compound & symmetry & system & theory & remark & result \\
\hline
As replacing Ga near the interface between an Al2O3 overlayer and cation-terminated In0.5Ga0.5As(001) & - & depth 0.6 Å into In0.5Ga0.5As from interface 1 (top cation-terminated In0.5Ga0.5As(001)/Al2O3 interface), bonded to 2 As and 2 O & DFT (r2SCAN) & one site in one model; not converged with the cell's size; the same calculation in HSE06 missed its lab check & thermodynamic charge transition level ε(+2/0) referenced to the In0.5Ga0.5As valence band maximum 0.10 eV \\
bare TiN(100) surface & - & one impact of a neutral 35 eV Ar atom, perpendicular impact 0.1 Å from the topmost atom (N), trajectory 0.10 Å from N at the top and 0.10 Å from Ti at −2.2 Å relative to the top, substrate T = 0 K, depth referenced to the highest host atom, negative values above it & r2SCAN molecular dynamics & one trajectory, not a mean & rise in potential energy 1 fs into the simulation -0.03 eV; rise in potential energy 6 fs into the simulation 0.10 eV; rise in potential energy 11 fs into the simulation 1.25 eV; rise in potential energy 16.3 fs into the simulation 6.81 eV; rise in potential energy 22.6 fs into the simulation 14.29 eV; rise in potential energy 25.4 fs into the simulation 17.77 eV \\
gas-phase silylation reaction NiCl2 + SiHCl3 → Ni(SiCl3)Cl + HCl & - & - & transition-state theory with Eckart tunneling on ωB97M-V//ωB97X-D3(BJ) (ωB97X-V for some structures) & not checked against measurements; needs a change of spin, so may be far slower; another path, which needs no crossing of spins, may set the rate & log10 of the fraction of collisions leading to reaction at 100 °C (singlet path, high-pressure limit) -17.5; log10 of the fraction of collisions leading to reaction at 200 °C (singlet path, high-pressure limit) -14.7; log10 of the fraction of collisions leading to reaction at 300 °C (singlet path, high-pressure limit) -12.8; log10 of the fraction of collisions leading to reaction at 400 °C (singlet path, high-pressure limit) -11.5 \\
gallium zinc oxide (amorphous, 1 Ga per 5 Zn) & - & Zn atom (bonded to 4 O; 3.45 Å from the defect) at interstitial H (charge +1; as a hydroxyl; nearest metals Zn at 2.4 Å, Zn at 2.5 Å, Zn at 2.5 Å, Zn at 2.6 Å and Zn at 2.6 Å) & DFT (r2SCAN) & not checked against measurements; a learned potential made the glass; without the cell's charged background, about 0.2 eV higher per unit of positive charge; with the core hole its sign may differ & Zn 1s binding energy shift in the initial-state approximation, relative to the Zn mean in the pristine film -0.25 eV; initial-state chemical shift of the Zn 1s XPS binding energy from the same atom's defect-free value -0.08 eV \\
a parallel bilayer of GaSe-type AlSe on SnS2 in AbC AbbA stacking & - & sites lettered from the bottom, anions in capitals, strained to a common lattice & HSE06 on r2SCAN+rVV10 geometries & not checked against measurements & theoretical Eg 1.38 eV \\
interstitial O near the interface of orthorhombic Hf0.5Zr0.5O2(100) on amorphous SiO2 & - & 0.2 Å into the orthorhombic Hf0.5Zr0.5O2 from interface 1, bonded to 1 Hf + 2 Zr at charge +1, bonded to 1 Hf + 2 Zr at charge -2 & hybrid DFT (HSE06) & one site in one model; the defect moves or rebonds away from this site; this method missed its lab check & Fermi contact coupling of 17O at the atom carrying the most spin, charge state -1 -44.3 MHz \\
zinc-blende CdTe & - & Re at the Cd position (Re_Cd), spin-polarized, total moment 0 μB at charge state +1 and 1 μB at charge state 0, not the lowest-energy structure but a metastable one at charge state 0 & DD-r2SCAN & a lower electronic state was found; such values missed their lab check & Eem^vert (e⁻ capture, initial q = +1) 0.19 eV; vertical optical transition energy for electron ionization at q = 0 0.69 eV; vertical emission energy for radiative capture of a hole by the defect in charge state 0 1.11 eV; vertical photoionisation energy for hole release from charge state +1 1.61 eV \\
Al diffusion along the Σ7 (321)[-111] symmetric tilt grain boundary in fcc Ir & - & - & DFT (r2SCAN) & this method missed its lab check & Em(Al_Ir–V_Ir) along [-111] 1.42 eV; Em(Al_Ir–V_Ir) along [1-45] 1.52 eV; activation energy for migration of the Al interstitial or interstitialcy along [-111] 2.47 eV; activation energy for migration of the Al interstitial or interstitialcy along [1-45] 2.86 eV \\
A-type La2O3 & - & Co at the La position (Co_La), charge -2, spin 1, about C1 symmetry, nucleus: Co with 3 O at 1.91 to 2.29 Å and 2 La at 3.08 to 3.10 Å, part of the defect and with the most spin & hybrid DFT (HSE06) & - & N↑ − N↓ in the atom's Voronoi cell 1.994 electrons; net s-electron spin within the atom's projector augmented-wave sphere 0.009 electrons; atomic p spin population ρp (PAW sphere) 0.015 electrons; d-projected spin magnetization within the atom's PAW sphere 1.974 electrons \\
aqueous cleavage of the Ge-O bond of GeH(GeH3)2-OH (a cluster model of germanium) by water & - & associative reaction in pure water with 3 more waters included explicitly & ωB97M-V/SMD//B3LYP-D4 & this method missed its lab check; the change with temperature is unreliable & effective activation Gibbs energy at 80 °C (maximum rise above the lowest preceding minimum, reactants included) 110.4 kJ/mol; log10 of the pseudo-first-order Eyring rate constant per bond in s⁻¹ at 80 °C in pure water -3.5; effective activation Gibbs energy at 160 °C (maximum rise above the lowest preceding minimum, reactants included) 123.5 kJ/mol; log10 of the pseudo-first-order Eyring rate constant per bond in s⁻¹ at 160 °C in pure water -1.9 \\
Al2SbAs & P-4m2 & Ru on Al's site, an ordered alloy & r2SCAN+rVV10 & this charge state isn't settled & ruthenium Bader net charge at a total defect charge of -1 -0.13 e \\
gaseous InCl(OMe) & - & name: chloro(methoxo)indium & binary-encounter-Bethe (BEB) theory on G0W0 levels//ωB97X-D3(BJ) & not checked against measurements & total electron-impact ionization cross section at 10 eV 0.105 Å²; total electron-impact ionization cross section at 12 eV 0.653 Å²; total electron-impact ionization cross section at 15 eV 2.22 Å²; total electron-impact ionization cross section at 20 eV 4.98 Å²; total electron-impact ionization cross section at 30 eV 8.71 Å²; total electron-impact ionization cross section at 50 eV 12.0 Å² \\
Mo3Si & Pm-3n & S trapped at a vacancy of Mo, S next to 6 Mo and 3 Si, including the vacancy's formation, S taken from S2 gas, removed Mo referred to the pure element & DFT (r2SCAN) & not checked against measurements & solution energy without ZPE correction 1.56 eV; E_sol (with ZPE) 1.58 eV \\
SiI2CH3* dissociation to SiICH3* and I* on Mo/Si-terminated t-MoSi2(110) & - & - & rev-vdW-DF2 & this method missed its lab check; further bonds break past the saddle; the top lies below the separated reactants or products & reaction barrier measured from the adsorbed reactant 0.12 eV \\
interstitial Y atom in amorphous SiOC with 9% C and no H & - & charge state +3, EF at midgap, averaged over the lowest-energy site of each cell & DD-PBE0 on r2SCAN geometries & not checked against measurements; the glass is a bond-switching model & solution energy relative to a free Y atom -4.74 eV \\
α-Al2O3 & - & N at an interstitial site (N_i), spin-polarized, total moment 1 μB at charge state 0 and 0 μB at charge state -1, not the lowest-energy structure but a metastable one at charge state -1 & DD-r2SCAN & - & total mass-weighted distortion ΔQ (0/-1) 1.62 amu^½ Å; maximum atomic displacement between charge states 0 and -1 0.22 angstrom \\
Al3Sc & Pm-3m & L12 structure, under a constant hydrostatic pressure of 8 GPa, in shear on (111) along [11-2], other stresses relaxed, stress and strain counted from the hydrostatic state & DFT (r2SCAN) & - & separation of the neighboring aluminum atoms pulled apart most when sheared to 0% strain 2.817 angstrom; separation of the neighboring aluminum atoms pulled apart most when sheared to 1.4% strain 2.836 angstrom; separation of the neighboring aluminum atoms pulled apart most when sheared to 3.5% strain 2.865 angstrom; separation of the neighboring aluminum atoms pulled apart most when sheared to 7% strain 2.917 angstrom; separation of the neighboring aluminum atoms pulled apart most when sheared to 10.5% strain 2.974 angstrom; separation of the neighboring aluminum atoms pulled apart most when sheared to 14% strain 3.038 angstrom \\
an O vacancy near the interface of amorphous La2O3 on amorphous SiO2 & - & 2.9 Å into the amorphous La2O3 from interface 2, at a site bonded to 4 La & DFT (r2SCAN) & one site in one model; the glass itself may hold the carrier; includes a wider rearrangement of the stack; the carrier is trapped on other atoms nearby; not converged with the cell's size; a lower structure may be missing; the same calculation in HSE06 missed its lab check & defect level (+2/+1) above EV of a-La2O3 3.10 eV \\
rhombohedral Bi2Se3 & - & Mg at an interstitial site (Mg_i), each chemical potential set to the energy per atom of the pure element & rev-vdW-DF2 with HSE06 band edges & a lower state may be missing; not checked against measurements & defect formation energy with EF halfway between the VBM and CBM -1.90 eV; thermodynamically stable charge state at EF = E_VBM + Eg/2 2 e \\
β-Ga2O3 & C2/m & Ti on Ga's site next to a vacancy of O, on the Ga site with 6 O neighbours at a mean 2.00 Å and the O site with 3 Ga neighbours at a mean 1.87 Å, net spin 0 μB at charge +1 and 1 μB at charge 0 & HISS & the pair isn't bound at some charges; such values missed their lab check & structural relaxation energy of the q = +1 state from the atomic positions of the q = 0 state 1.17 eV; Huang–Rhys factor in charge state +1, starting from the geometry of charge state 0 25; energy of the effective phonon mode at charge +1, 1D configuration coordinate for the +1/0 transition 41 meV; structural relaxation energy of the q = 0 state from the atomic positions of the q = +1 state 1.29 eV; Huang–Rhys factor in charge state 0, starting from the geometry of charge state +1 28; energy of the effective phonon mode at charge 0, 1D configuration coordinate for the +1/0 transition 41 meV \\
second intermediate in the aqueous cleavage of the Si-O bond of Si(OH)3-OB(OH)3⁻ (a cluster model of borosilicate glass) by HF with H3PO4 & - & 3 further explicit waters, etchant at 1 mol/L, its parts already together, associative path; at this point: adduct & B3LYP-D4/C-PCM & - & internuclear distance of the scissile Si–O bond to the leaving group 1.920 angstrom; new Si–F bond length 1.689 angstrom; angle between the newly formed bond and the leaving-group bond 177 ° \\
indium zinc oxide (amorphous, 1 In per 2 Zn) & - & Zn atom (bonded to 4 O at 1.91 to 2.03 Å), pristine, quenched model 3 & r2SCAN with semicore states & such values missed their lab check; a learned potential made the glass & ⁶⁷Zn NQCC (C_Q) 20.4 MHz \\
HfZrO4 & Pc & Ga on Hf's site next to Ta on Hf's site, polar orthorhombic phase, Hf and Zr in alternate (001) planes, charge +1, spin 1/2, about C1 symmetry, nucleus: O with 2 Hf at 2.03 to 2.23 Å and 1 Zr at 2.15 Å, 2.61 Å from the atom with the most spin & PBEsol on HSE06 geometries & a lower, rearranged state exists & ¹⁷O Fermi contact term -10.1 MHz; anisotropic ¹⁷O hyperfine coupling constant b (A∥ = a + 2b) -18.9 MHz; ¹⁷O nuclear quadrupole coupling e²Qq/h 1.77 MHz; N↑ − N↓ in the atom's Voronoi cell 0.120 electrons \\
(111) face of bare platinum & - & ordered monolayer of the phosphonic acid C12H11O3P (R-PO(OH)2 → RPO3H* + ½ H2, R = biphenyl-4-yl), surface density 3.75 molecules per nm², 1 in each cell & rev-vdW-DF2 & - & mean molecule–substrate bond count 2 per molecule; average distance from the adsorbate's O to the surface Pt atoms it is bonded to 2.16 angstrom \\
amorphous Al2O3 on amorphous InGaZn4O7 & - & Ga atom (bonded to 4 O at 1.82 to 1.90 Å; 3.2 Å from the defect's centre; 3.5 Å into the amorphous InGaZn4O7 from the interface) at an O vacancy with added N (charge +2; spin moment 1 μB; 0.6 Å into the amorphous InGaZn4O7 from the interface) in a stack & PBEsol ΔSCF on HSE06 geometries & atoms' shifts narrowly missed their lab check; one small model of the interface; the mean of any spin-split line; includes a wider rearrangement of the stack & Ga 2p core-level shift relative to the same atom in the defect-free structure 0.11 eV \\
F⁻-induced Ge–O bond scission in the SiGe model cluster GeH2(SiH3)-OH in water & - & 3 additional explicit water molecules, 1 M etchant, associative mechanism & ωB97M-V/C-PCM//B3LYP-D4 & this method missed its lab check & ΔG(separated reactants → intermediate adduct) at 25 °C 35.2 kJ/mol; product-complex free energy at 25 °C, referenced to the free reactants 88.2 kJ/mol \\
solid Fe(C8H7F3NOS)2(OtBu) (C8H7F3NOS has SMILES Cc1nc(C=C([O-])C(F)(F)F)sc1C) & - & crystal of discrete molecules packed in P-1, 2 f.u. in the primitive cell & PBE0-D4//rev-vdW-DF2 & the same calculation in rev-vdW-DF2 missed its lab check on differences between like compounds; melting and decomposition are ignored; this method overstates metal-organics' vapor pressures, on average over tenfold; a very soft mode may overstate the entropy and pressure & log₁₀(P_sat/Pa) at 25 °C -6.7; log₁₀(P_sat/Pa) at 175 °C 2.3; log₁₀(P_sat/Pa) at 225 °C 4.1; log₁₀(P_sat/Pa) at 275 °C 5.5; subl. temp. (VP = 1 mmHg) 444 K \\
indium gallium oxide (amorphous, 2 In per 1 Ga) & - & O atom (bonded to 4 In at 2.09 to 2.52 Å), pristine, quenched model 3 & LAK on r2SCAN geometries & such values missed their lab check; a learned potential made the glass & ¹⁷O QCC (C_Q) 3.18 MHz \\
w-Al0.67Sc0.33N(0001) capacitor (Mo(110) electrodes, shorted, V = 0) & - & 8 cation planes thick, ordered alloy with zigzag chains of the rarer cation, bcc Mo strained to fit the film, abrupt single-domain model, polarized from bottom to top, with one N vacancy in the layer of cation plane 3 from the bottom, one per 83 Å², neutral cell, planes counted from the interface that the polarization points away from & r2SCAN+rVV10 & not checked against measurements & shift of the local bands in cation layer 1 caused by the defect, measured from the Fermi energy -0.08 eV; shift of the local bands in cation layer 2 caused by the defect, measured from the Fermi energy -0.18 eV; shift of the local bands in cation layer 3 caused by the defect, measured from the Fermi energy -0.45 eV; shift of the local bands in cation layer 4 caused by the defect, measured from the Fermi energy -0.27 eV; shift of the local bands in cation layer 5 caused by the defect, measured from the Fermi energy -0.22 eV; shift of the local bands in cation layer 6 caused by the defect, measured from the Fermi energy -0.15 eV \\
Sb adatom at a close-packed Au(100) step & - & - & transition-state theory on RPBE with r2SCAN+rVV10's prefactor & the same calculation in r2SCAN+rVV10 missed its lab check on barriers & hop frequency per pathway along the bottom of the step at 25 °C 630000 s⁻¹; hop frequency per pathway along the bottom of the step at 100 °C 1.3e+07 s⁻¹; hop frequency per pathway along the bottom of the step at 250 °C 4.4e+08 s⁻¹; hop frequency per pathway along the bottom of the step at 400 °C 3.1e+09 s⁻¹ \\
gaseous B(O)Me & - & name: methyloxoboron & binary-encounter-Bethe (BEB) theory on G0W0 levels//ωB97X-D3(BJ) & not checked against measurements & k_ion (Maxwellian electrons, kBT = 2 eV) 4.3e-17 m³/s; k_ion (Maxwellian electrons, kBT = 3 eV) 5.7e-16 m³/s; k_ion (Maxwellian electrons, kBT = 5 eV) 5.2e-15 m³/s; k_ion (Maxwellian electrons, kBT = 10 eV) 3.4e-14 m³/s \\
Si-I & - & Ag-H pair (Ag_Si–H_i), charge 0, spin 1, about C3v symmetry, nucleus: Si with 4 Si at 2.34 to 2.36 Å, 3.71 Å from the atom with the most spin, mean of 9 alike & hybrid DFT (HSE06) & not fully relaxed; the isotropic part lacks core polarization & ²⁹Si Fermi contact term -9.59 MHz; silicon-29 dipolar hyperfine coupling constant (A∥ − A_iso)/2 -1.97 MHz \\